Calculated properties

With RPBE, we obtain for Cu_Ta at the (10-12) twin boundary of WC-type TaN (0.69 nm² per solute atom) (remark: not checked against measurements) a segregation energy from a substitutional site in bulk TaN (negative if bound) (most stable site) of -1.71 eV.